Formula  Symmetry  System  Method  Remark  Result
bare Ge(100), with buckled dimers (p(2×2))  -  surface Ge atom (bonded to 3 Ge, and to O of the adsorbate; 0.6 Å below the adsorbate-free surface's top heavy atom) beside intact adsorbed HCOOH, coverage 0.78 per nm²  r2SCAN on r2SCAN+rVV10 geometries  -  Ge Bader charge (ground state) 0.30 e; Bader atomic charge q(Ge) in the core-hole final state, hole charge counted 0.11 e
α-cristobalite SiO2(101) surface with 4.9 single silanol groups per nm²  -  Ge atom (in F3Ge; bonded to 3 F, and to O of the surface) of reacted GeF4 (split into F3GeHO (with OH from the slab, with no bond to the surface) and F (on Si)), coverage 0.61 per nm²  r2SCAN on r2SCAN+rVV10 geometries  other products may be lower  Ge Bader charge (ground state) 2.63 e; Bader atomic charge q(Ge) in the core-hole final state, hole charge counted 3.00 e; extra electrons in the adsorbate's Bader volumes with the core hole relative to the ground state (overestimate of charge transfer) 0.25
uncovered (0001) face of cobalt  -  Ge atom (in GeH; bonded to H, and to 3 Co of the surface) of reacted GeH4 (split into GeH (on Co) and 3 × H (on Co)), coverage 1.19 per nm²  r2SCAN on r2SCAN+rVV10 geometries  other products may be lower  Ge Bader charge (ground state) 0.40 e; Bader atomic charge q(Ge) in the core-hole final state, hole charge counted 0.03 e; ground-state μ_spin(Ge) -0.13 μ_B; on-site spin magnetic moment μ_s of Ge (XPS final state, with core hole) 0.02 μ_B; extra electrons in the adsorbate's Bader volumes with the core hole relative to the ground state (overestimate of charge transfer) 1.28
rutile GeO2  P42/mnm  vacancy of O, charge 0  r²SCAN  the vacancy's electrons may be shared out unevenly  mean Bader charge per atom for 2 Ge atoms lying 1.8 Å from the defect center 2.00 e; Q_Ge (Bader, single atom at r = 2.1 Å from the defect centre) 2.44 e; Q_O (Bader, single atom at r = 2.5 Å from the defect centre) -1.28 e; mean Bader charge per atom for 4 O atoms lying 2.6 Å from the defect center -1.28 e; mean Bader charge per atom for 4 O atoms lying 2.7 Å from the defect center -1.28 e; mean Bader charge per atom for 2 O atoms lying 2.9 Å from the defect center -1.28 e
molybdenum disilicide (MoSi2)  I4/mmm  Ge diffusing by the vacancy mechanism, on Si's site, paired with a vacancy of Si  r²SCAN  -  net atomic charge of Ge from Bader analysis, lowest-energy state -0.24 e; local magnetic moment on Ge in the most stable configuration 0.0 μ_B; relaxation volume in the lowest-energy state -0.3 Å³; minimum Ge-Mo distance in the ground state 2.60 Å; minimum Ge-Si distance in the ground state 2.71 Å
rhodium metal (Rh)  Fm-3m  Ge_Rh at the ISF on the (111) plane  r²SCAN  -  QTAIM charge of Ge in the site adjacent to the fault plane 0.46 e; distance between germanium and its closest atom, for Ge on the site nearest the fault plane 2.677 Å; Bader charge of Ge far from the fault 0.46 e; shortest interatomic distance to Ge at a site far from the fault 2.68 Å; V_rel (far from the fault) 0.3 Å³
Ge atom inserted into amorphous Ti42C17N41  -  relaxed from the largest voids, mean over sites  r²SCAN  a learned potential made the glass  QTAIM charge of Ge at the equilibrium position 0.06 e; Bader atomic volume of Ge in the relaxed resting position 19.2 Å³; magnetic moment on Ge at its relaxed site 0.0 μ_B; relaxed NN distance around Ge 2.01 Å
GaAs  F-43m  Ge on Ga's site at the extrinsic stacking fault on (111), charge +1  r2SCAN (VASP)  -  QTAIM charge of Ge in the site adjacent to the fault plane 0.5 e; closest germanium–arsenic contact at the position nearest the plane of the fault 2.457 Å; off-center displacement of Ge at the site closest to the fault plane 0.01 Å; Bader charge of Ge far from the fault 0.5 e; minimum Ge–As distance far from the fault plane 2.461 Å; off-center displacement of Ge far from the fault 0.00 Å
nickel monoaluminide (NiAl)  Pm-3m  Ge diffusing by the vacancy mechanism, on Al's site, paired with a vacancy of Al  r²SCAN  -  net atomic charge of Ge from Bader analysis, lowest-energy state -0.13 e; local magnetic moment on Ge in the most stable configuration 0.0 μ_B; relaxation volume in the lowest-energy state -6.2 Å³; minimum Ge-Ni distance in the ground state 2.41 Å; minimum Ge-Al distance in the ground state 2.80 Å
ruthenium aluminide (RuAl)  Pm-3m  substitutional Ge on the Ru site at the [001](110) unstable stacking fault  r²SCAN  this method probably overstates the magnetism  QTAIM charge of Ge in the site adjacent to the fault plane -0.81 e; distance between germanium and its closest atom, for Ge on the site nearest the fault plane 2.582 Å; Bader charge of Ge far from the fault -0.85 e; shortest interatomic distance to Ge at a site far from the fault 2.718 Å
half-monolayer (2×1) phase of O in triply coordinated sites on Mo(110)  -  Ge atom (bonded to 4 H) of intact adsorbed GeH4, coverage 0.89 per nm²  r2SCAN on r2SCAN+rVV10 geometries  at best metastable, as a reacted form is lower  Ge Bader charge (ground state) 1.25 e; Bader atomic charge q(Ge) in the core-hole final state, hole charge counted 1.05 e; extra electrons in the adsorbate's Bader volumes with the core hole relative to the ground state (overestimate of charge transfer) 0.59
indium(III) phosphide (InP)  F-43m  Ge_In at the (111) CTB, a rotation twin, charge +1  r2SCAN (VASP)  -  QTAIM charge of Ge in the site adjacent to the fault plane 0.7 e; closest germanium–phosphorus contact at the position nearest the plane of the fault 2.385 Å; off-center displacement of Ge at the site closest to the fault plane 0.01 Å; Bader charge of Ge far from the fault 0.7 e; minimum Ge–P distance far from the fault plane 2.382 Å; off-center displacement of Ge far from the fault 0.00 Å
chlorine-passivated Si0.5Ge0.5(100)-2×1 surface (one Cl on each dimer atom)  -  surface Ge atom (bonded to Cl, 2 Ge and Si; 2.0 Å below the surface's top heavy atom)  r2SCAN on r2SCAN+rVV10 geometries  one random arrangement of the alloy  Ge Bader charge (ground state) 0.43 e; Bader atomic charge q(Ge) in the core-hole final state, hole charge counted 0.08 e
copper (Cu)  Fm-3m  brittle cleavage along a (111) sheet of Ge solutes occupying Cu lattice sites, 4.52 Ge per nm² or 1 per 4 primitive cells of the plane, neutral cell, cut between atomic planes 2.06 Å apart, with Ge in the crystal before cleaving  r²SCAN  -  partial charge on germanium from Bader analysis 0.00 e; minimum Ge-Cu distance 2.527 Å; length increase ΔL perpendicular to the sheet 0.10 Å
tantalum disilicide (TaSi2)  P6222  Ge diffusing by the vacancy mechanism, on Si's site, paired with a vacancy of Si  r²SCAN  -  net atomic charge of Ge from Bader analysis, lowest-energy state -0.51 e; local magnetic moment on Ge in the most stable configuration 0.0 μ_B; relaxation volume in the lowest-energy state 1.0 Å³; minimum Ge-Ta distance in the ground state 2.60 Å; minimum Ge-Si distance in the ground state 2.60 Å
TiSi2  Fddd  Ge on Ti's site  r²SCAN  -  partial charge on germanium from Bader analysis -0.11 e; Ge magnetic moment 0.0 μ_B; V_rel 6.1 Å³; minimum Ge-Si distance 2.63 Å; minimum Ge-Ti distance 3.17 Å
gallium antimonide (GaSb)  F-43m  Ge_Ga at the ISF on the (111) plane, charge +1  r²SCAN  -  QTAIM charge of Ge in the site adjacent to the fault plane 0.02 e; distance between germanium and its closest atom, for Ge on the site nearest the fault plane 2.676 Å; Bader charge of Ge far from the fault 0.02 e; shortest interatomic distance to Ge at a site far from the fault 2.677 Å
gaseous tetraethoxygermane (Ge(OEt)4)  -  Ge atom (bonded to 4 O), isolated molecule  r2SCAN on r2SCAN+rVV10 geometries  -  Ge Bader charge (ground state) 2.42 e; Bader atomic charge q(Ge) in the core-hole final state, hole charge counted 2.68 e
tungsten (W)  Im-3m  Ge substituting for W at the unstable stacking fault for 1/2[11-1] slip on (112)  r²SCAN  -  QTAIM charge of Ge in the site adjacent to the fault plane -0.51 e; distance between germanium and its closest atom, for Ge on the site nearest the fault plane 2.668 Å; Bader charge of Ge far from the fault -0.43 e; shortest interatomic distance to Ge at a site far from the fault 2.762 Å; V_rel (far from the fault) -1.5 Å³
Au  Fm-3m  Ge on Au's site at the intrinsic stacking fault on (111)  r2SCAN (VASP)  -  QTAIM charge of Ge in the site adjacent to the fault plane 0.5 e; closest germanium–gold contact at the position nearest the plane of the fault 2.914 Å; off-center displacement of Ge at the site closest to the fault plane 0.00 Å; Bader charge of Ge far from the fault 0.5 e; minimum Ge–Au distance far from the fault plane 2.908 Å; off-center displacement of Ge far from the fault 0.00 Å
(0001) face of beta-Si3N4 bearing 6.0 NH2 and 6.0 NH species per square nanometre  -  Ge atom (bonded to 4 Cl, and to N of the surface) of intact adsorbed GeCl4, coverage 0.67 per nm²  r2SCAN on r2SCAN+rVV10 geometries  a bond of the surface opens  Ge Bader charge (ground state) 1.98 e; Bader atomic charge q(Ge) in the core-hole final state, hole charge counted 1.99 e; extra electrons in the adsorbate's Bader volumes with the core hole relative to the ground state (overestimate of charge transfer) 0.27
gallium(III) nitride (GaN)  P63mc  germanium at a substitutional nitrogen site at the extrinsic stacking fault on the (0001) plane, charge -1  r²SCAN  -  QTAIM charge of Ge in the site adjacent to the fault plane -0.77 e; distance between germanium and its closest atom, for Ge on the site nearest the fault plane 2.208 Å; Bader charge of Ge far from the fault -0.81 e; shortest interatomic distance to Ge at a site far from the fault 2.21 Å
AlP  F-43m  Ge on Al's site at the intrinsic stacking fault on (111), charge +1  r2SCAN (VASP)  -  QTAIM charge of Ge in the site adjacent to the fault plane 0.7 e; closest germanium–phosphorus contact at the position nearest the plane of the fault 2.353 Å; off-center displacement of Ge at the site closest to the fault plane 0.01 Å; Bader charge of Ge far from the fault 0.7 e; minimum Ge–P distance far from the fault plane 2.355 Å; off-center displacement of Ge far from the fault 0.00 Å
boron nitride (BN)  F-43m  Ge_B at the ISF on the (111) plane, charge +1  r²SCAN  -  QTAIM charge of Ge in the site adjacent to the fault plane 2.21 e; distance between germanium and its closest atom, for Ge on the site nearest the fault plane 1.762 Å; Bader charge of Ge far from the fault 2.20 e; shortest interatomic distance to Ge at a site far from the fault 1.755 Å
Ge atom inserted into amorphous Al2O3  -  charge +3, mean over cells' lowest sites  r²SCAN  a learned potential made the glass  Bader partial charge of germanium 1.86 e; net magnetic moment (spin) 1 μ_B
Nb  Im-3m  Ge on Nb's site at the coherent twin boundary on (112), after sliding sideways from the ideal structure  r²SCAN  -  QTAIM charge of Ge in the site adjacent to the fault plane -1.13 e; distance between germanium and its closest atom, for Ge on the site nearest the fault plane 2.808 Å; Bader charge of Ge far from the fault -1.13 e; shortest interatomic distance to Ge at a site far from the fault 2.853 Å; V_rel (far from the fault) -3.8 Å³
indium(III) nitride (InN)  P63mc  germanium on the nitrogen site at the (10-10) inversion domain boundary (IDB*), charge -1  r²SCAN  -  QTAIM charge of Ge in the site adjacent to the fault plane -0.87 e; distance between germanium and its closest atom, for Ge on the site nearest the fault plane 2.443 Å; Bader charge of Ge far from the fault -0.80 e; shortest interatomic distance to Ge at a site far from the fault 2.453 Å
clean α-Al2O3(0001) surface  -  Ge atom (in Cl3Ge; bonded to 3 Cl, and to O of the surface) of reacted GeCl4 (split into Cl3Ge (on Al and O) and Cl (on Al)), coverage 0.73 per nm²  r2SCAN on r2SCAN+rVV10 geometries  other products may be lower; less sure, as electrons probably drifted into a level that the hole pulls down  Bader atomic charge q(Ge) in the core-hole final state, hole charge counted 2.12 e; extra electrons in the adsorbate's Bader volumes with the core hole relative to the ground state (overestimate of charge transfer) 0.31
an extra Ge atom in fluorosilicate glass (SiOF) with 7% F  -  charge 0, mean over cells' lowest sites  r²SCAN  the glass is a bond-switching model  Bader partial charge of germanium 0.88 e; net magnetic moment (spin) 0 μ_B
uncovered (0001) face of ruthenium  -  Ge atom (in GeH; bonded to H, and to 3 Ru of the surface) of reacted GeH4 (split into GeH (on Ru) and 3 × H (on Ru)), coverage 0.99 per nm²  r2SCAN on r2SCAN+rVV10 geometries  other products may be lower  Ge Bader charge (ground state) 0.48 e; Bader atomic charge q(Ge) in the core-hole final state, hole charge counted 0.17 e; extra electrons in the adsorbate's Bader volumes with the core hole relative to the ground state (overestimate of charge transfer) 1.22
beta-Ga2O3  C2/m  Ge on Ga's site next to N on O's site, charge 0, on the Ga site with 4 O at 1.84 to 1.87 Å and the O site with 4 Ga at 1.87 to 2.07 Å, atom: Ge with 1 N at 1.79 Å and 3 O at 1.79 to 1.80 Å, part of the defect  r²SCAN  -  net Bader charge on Ge in the ground state 2.32 e